| formula | symmetry | system | method | remark | activation barrier E_a for NH₃(ads) dissociation calculated with the RPBE functional [eV] | transition-state energy E_TS for dissociative adsorption of NH₃ with the RPBE functional [eV] |
|---|---|---|---|---|---|---|
| TiMnNi4Cu3Al5 | R3m | (11-20) surface | RPBE | on (11−20), N next to Ti, H to Ni and Ti | 0.92 | -0.1 |